Calculated properties

Formula	Space group	System	experiment	Method	Remark	Result
NiP	P63/mmc, No. 194	-	-	MACE-MPA-0 (machine-learned potential)	without LO-TO splitting	ω_max(Γ) 305 cm^-1
ordered Si2.5Ge0.5N4	Pm, No. 6	+2% biaxial strain parallel to (001)	-	DFT-PBE	-	lattice parameter a 7.871 Å; b-axis lattice constant 3.014 Å; c lattice constant 7.697 Å; mass per unit volume 3.436 g cm⁻³; average nearest-neighbor distance 1.757 Å; shortest bond length from Si to its first coordination sphere 1.726 Å
rock-salt PbTe	-	-	bulk modulus = 41 GPa (rock-salt)	rev-vdW-DF2	-	bulk elastic modulus 41 GPa
CdS	P63mc, No. 186	in the unit cell of CdSe	unstrained CdS (hexagonal, P63mc): bulk modulus = 59 GPa (293 K, polycrystal average from single-crystal data)	Stillinger-Weber (force field)	-	bulk elastic modulus 45 GPa
K3FeAs2O8	C2/c, No. 15	-	-	DFT-r2SCAN	-	total magnetic moment per atom 0.36 Bohr magnetons per atom
CoNiI4	C2/m, No. 12	(100) biaxial strain, ε∥ = +3%, ε⊥ = 0	-	rev-vdW-DF2	-	average nearest-neighbor distance 2.693 Å; shortest bond length from Co to its first coordination sphere 2.661 Å; longest Co–neighbour distance in the first coordination sphere 2.716 Å
Nb3ReS4Se4	P3m1	+1% biaxial strain in the (0001) plane	-	PBE+D3(BJ)	-	calculated band gap 0.00 eV
MnPS3	C2/m	-	-	r²SCAN+rVV10	-	total magnetic moment per atom 0.00 Bohr magnetons per atom
hexagonal close-packed Al	-	-	-	SCAN	-	DOS within ~0.2 eV of EF 0.413 states/eV per atom
SiO2	P6422, No. 181	(11-20) biaxial strain, ε∥ = -3.6%, ε⊥ = 0	SiO2 (amorphous): electron mass = 0.5 m_e (film, tunnelling effective mass, thermally grown thin oxide, Fowler-Nordheim tunnelling)	DFT-PBE	-	conduction-band effective mass 0.70 m_0
ScY2AlN4	Cmmm, No. 65	-	-	vdW-DF-cx	-	formation enthalpy -1.83 eV per atom
Al2SeS	P3m1	+1.6% biaxial strain in the (0001) plane	-	DFT (LDA)	-	strain energy 4.054 meV per atom; avg. in-plane stress (+ = tension) 1.936 GPa
NiAs-type MgTe	P63/mmc, No. 194	(10-10) biaxial strain, ε∥ = +2%, ε⊥ = 0	unstrained MgTe (phase not stated): band gap = 3.49 eV	DFT-PBEsol	-	calculated band gap 0.86 eV
ZrTi2N3	Immm	+0.5% biaxial strain in the (001) plane	-	PET-OMAD-S (machine-learned potential)	-	strain energy 0.781 meV per atom; avg. in-plane stress (+ = tension) 2.394 GPa
chalcopyrite AgAlTe2	-	(001) biaxial strain, ε∥ = +2.25%, ε⊥ = 0	-	SCAN	-	conduction-band effective mass 0.11 m_0
V2SnSiH2	Pmm2	on the lattice of V2SnGeH2	-	DFT-PBEsol	-	average nearest-neighbor distance 2.080 Å; mean bond length between the Si site and its 12 nearest neighbours 2.619 Å
Sn2HfS6	P-3m1	-3% biaxial strain in the (0001) plane, other dimensions held	-	GLLB-SC	-	conduction-band effective mass 0.52 m_0
ordered Mg0.4Zn0.6O	Imm2, No. 44	+1.5% biaxial strain parallel to (010)	-	DFT-PBEsol	-	cell volume per atom 12.1 Å^3/atom
YAlBN3	P3m1, No. 156	-	-	GW (G₀W₀@PBE)	-	calculated band gap 2.31 eV
InAlNSb	Cm, No. 8	-	-	DFT-r2SCAN	doubtful: it includes the strain energy of another functional's geometry	formation enthalpy -0.24 eV per atom
Ga3AlP3As	Cm, No. 8	under uniaxial strain of +3% in the [010] direction, other dimensions fixed	-	GW (G₀W₀@PBE)	-	calculated band gap 1.89 eV
Be2Cd2Se3Te	P3m1, No. 156	-	-	DFT-PBEsol	-	lowest optical phonon frequency at Γ (imaginary shown as negative) 25.73 cm^-1
La2Mg17	R-3m, No. 166	-	-	PET-OMat-S (machine-learned potential)	without LO-TO splitting	ω_max(Γ) 317 cm^-1
AgAuCoO2	C2/c	-	-	PBE+U	-	highest spin magnetic moment among all atomic sites 2.670 Bohr magnetons